ScAg8Zn2, slab cut parallel to the (110) plane, ~8 Å thick, indexed on the ordered crystal's axes; HSE06 hybrid DFT; vacuum work function 4.24 eV
SrCu in R-3m, (11-20) facet, 4.3-Å-thick slab; DFT (PBEsol); vacuum work function 2.85 eV
Zr2CoGa in P21/m, (010) surface, 3.7 Å film; HSE06 hybrid DFT; vacuum work function 3.95 eV
Ti2Pt2In, slab cut parallel to the (100) plane, ~7 Å thick, indexed on the ordered crystal's axes; HSE06 hybrid DFT; vacuum work function 4.11 eV
AgInBi in Immm, (100) facet, 8.3-Å-thick slab; DFT (PBEsol); vacuum work function 4.19 eV
Mg6Pt5Ag in P2/m, (001) facet, 13.7-Å-thick slab; r2SCAN meta-GGA; vacuum work function 4.23 eV
CaNi4Sn2 in I4/mcm, (101) facet, 13.6-Å-thick slab; DFT (PBEsol); vacuum work function 4.02 eV
beta-Nb2C, (11-20) facet, 8.1-Å-thick slab; DFT (PBEsol); vacuum work function 3.39 eV